Crystal; Space group; Method; Density of states within about 0.2 eV of the Fermi level [states/eV per atom]; Mean Fermi velocity [10⁵ m/s]
HfAg; P4/nmm, No. 129; r2SCAN+SOC; 0.523; 4.728